DFT results

1. BIr₃Zr in Pm-3m, no. 221: DFT-PBE shear modulus 100 GPa, Young's modulus 265 GPa
2. Ca₄Co₉La₂Ni₄Sb in I4/mcm, no. 140: DFT (r2SCAN) volume 18.6 Å³/atom
3. Ca₄O₁₂Sn₃Ti in P-1, no. 2: hybrid DFT (HSE06) volume 12.0 Å³/atom
4. AsBa₂O in I4/m, no. 87: AFQMC on cohesion (against r²SCAN+rVV10) correction by AFQMC to the cohesive energy -0.30 eV per atom
5. CoO₂ (cobalt dioxide) in I-42d, no. 122: r²SCAN+U density 2.64 g/cm³
6. Ta4Rh3B3 in Pm-3m: DFT (r2SCAN) volume 13.8 Å³/atom
7. Mn₄ScTh in Cmc2₁, no. 36: DFT (r2SCAN) bulk modulus 61 GPa
8. CsTe₄Y in P4/nbm, no. 125: r²SCAN+rVV10 volume 36.9 Å³/atom
9. AlBeS₄Sc in Pnma, no. 62: r²SCANh formation energy -1.59 eV/atom
10. Ba₃I₂In₂S₅ in I4/mmm, no. 139: DFT (r2SCAN) density 4.76 g/cm³, energy above competing phases 96 meV/atom, cohesive energy 3.97 eV/atom
11. MoO₄Ta in P2₁/c, no. 14: r²SCAN+U net magnetic moment 0.00 μB/atom
12. Cs₂P₄SiZn₃ in C222, no. 21: DFT (r2SCAN) formation energy -0.49 eV/atom